compound & space group & system & theory & remark & result \\
\hline
reduced-density amorphous InGaZnO$_{4}$ (ρ = 4.75 g cm⁻³) & - & Ga atom (neighbours O at 1.79, 1.82, 1.82 and 1.92 Å; nearest metal Zn at 2.94 Å; 2.55 Å from the defect) at interstitial H (charge +1; as a hydroxyl; nearest metals Ga at 2.6 Å, In at 2.8 Å, Ga at 2.9 Å, Zn at 3.0 Å and Zn at 3.4 Å) & LAK ΔSCF on r2SCAN geometries & not checked against measurements; a learned potential made the glass; without the cell's charged background, about 0.2 eV higher per unit of positive charge & Ga 2p chemical shift in binding energy, referenced to the average of all Ga sites in the defect-free film 0.55 eV \\
bare WC(0001), ending in W versus methylated amorphous SiO2 (a model of SiOCH), with 2.8 Si-CH3 and 1.4 OH per nm² & - & initial uptake of bis(ethylcyclopentadienyl)ruthenium after the inhibitor aniline (100 Pa; a full layer wherever it stays), precursor at 10 Pa & transition-state theory on rev-vdW-DF2//r2SCAN+rVV10 (no better than guessing on published processes) & this method missed its lab check on sticking probabilities; first steps on ideal surfaces, not a film's selectivity; one patch of a glass that a learned potential made; the limits are for a further step that takes 1 s or no time; the slab may have a lower form; this approach missed its lab check on selectivity; uptake on SiOCH is rough; uptake on WC(0001) may be too high & lower bound on log10 of the WC(0001):SiOCH uptake-rate ratio at 150 °C 8.4; upper bound on log10(r_WC(0001)/r_SiOCH) at 150 °C 11.3 \\
low quartz (silicon dioxide) & - & F$_{\mathrm{i}}$-As$_{\mathrm{Si}}$, charge -1, spin 1/2, about C1 symmetry, nucleus: Si with 4 O at 1.59 to 1.63 Å, 3.04 Å from the atom with the most spin & DD-PBE0 on HSE06 geometries & this charge is never the stable one & Voronoi atomic spin population ρ 0.000 electrons \\
hydroxylated monoclinic ZrO$_{2}$($\bar{1}$11) with 4.5 bridging OH nm⁻² & - & Hf(NO3)4 adsorbed, 1.33 nm² cell & HSE06-D3(BJ)//r2SCAN+rVV10 & not checked against measurements; includes a rearrangement of the surface; the adsorbed molecule has a nearly broken bond & adsorption energy for molecular (undissociated) adsorption, negative if favorable -3.84 eV \\
oxygen vacancy (V_O) in amorphous gallium zinc oxide with Ga:Zn = 2:1 & - & 168-atom sample no. 3 & DFT-r2SCAN & a learned potential made the glass; not checked against measurements & long-range E$_{m}$ from the lowest-energy site in the +2 charge state 1.81 eV \\
gaseous HNCO & - & name: isocyanic acid & r2SCAN-D4//ωB97X-D3(BJ) & - & adiabatic ionization energy 11.42 eV \\
N in place of one Si atom 5.4 Å below the Si-terminated C49-TiSi2(021) surface & - & axes a < c < b, N relaxes off the site & RPBE on rescaled rev-vdW-DF2 geometries & the same calculation in rev-vdW-DF2 missed its lab check on pure metals; the real surface would probably be partly covered by its own adatoms & substitution energy of N for Si (N referenced to gas-phase NH$_{3}$ minus 3/2 H$_{2}$, Si to solid Si) 2.65 eV \\
*MoOCl$_{4}$ → *MoCl$_{4}$ + *O on Mo(321) predosed with hydrogen to 10.8 atoms nm⁻² & - & 1.11 nm² cell & rev-vdW-DF2 & this method missed its lab check on clean surfaces' barriers; the barrier may be too high, as the path starts above the reactants' lowest state; the layer rearranges into a higher form than its reference, and a lower one may exist; further bonds break past the saddle & transition-state energy referenced to the vapour-phase reactant -4.83 eV \\
4H-carborundum & P6$_{3}$mc & C$_{\mathrm{i}}$ defect, 4H polytype, charge -1, spin 1/2, about Cs symmetry, nucleus: C with 4 Si at 1.85 to 1.89 Å, 2.8 Å from the atom with the most spin, mean of 2 alike & DFT-HSE06 & - & principal ¹³C hyperfine coupling constant of smallest magnitude 13.1 MHz; principal ¹³C hyperfine coupling constant of intermediate magnitude 13.3 MHz; ¹³C hyperfine principal value A$_{zz}$ (largest in magnitude) 19.1 MHz; core-polarization contribution to the ¹³C isotropic hyperfine coupling constant -1.38 MHz \\
bare Ru(0001) slab & - & reaction Hf(MeCp)2Me(OMe) → Hf(MeCp)2(OMe)* + Me* (Hf(MeCp)2Me(OMe) = methoxo(methyl)bis(methylcyclopentadienyl)hafnium) at a full inhibitor layer of acetic acid (bound by AcOH → C2H3O2* + ½ H2; 7.6 per nm²), less one molecule per cell,, 1.57 nm² cell, gas at 10 Pa & transition-state theory on r2SCAN+rVV10 & not checked against measurements; a surface atom is drawn up, over an unknown barrier; from a constrained structure, not a true saddle; the inhibitors move aside, over an unknown barrier; with estimated vibrations & log10 of the first-order pre-exponential factor for reaction of the adsorbed species in s⁻¹ at 250 °C 10.4; decadic logarithm of the rate coefficient in s⁻¹ for reaction out of the adsorbed state at 250 °C -31.3 \\
clean ($\bar{1}$11) face of HfO$_{2}$ in the monoclinic phase & - & Mo atom (bonded to 2 O and 2 Cl, and to 2 O of the surface) of intact adsorbed MoO2Cl2, coverage 0.76 per nm² & r2SCAN ΔSCF on r2SCAN+rVV10 geometries & its lab check passed, but had no case like this; its calibration, in a metal, may not carry over; less sure, as electrons probably drifted into a level that the hole pulls down; functionals disagree widely; less sure for a transition metal in a compound & Mo 3d5/2 binding energy (referenced to the vacuum level of the adsorbate-free surface, calibrated to one measured line) 237.60 eV \\
the gas-phase dissociation SnH2(py) → SnH(py) + H & - & py: pyridine & r2SCAN-D4//ωB97X-D3(BJ) & not checked against measurements & BDE at 0 K 2.56 eV \\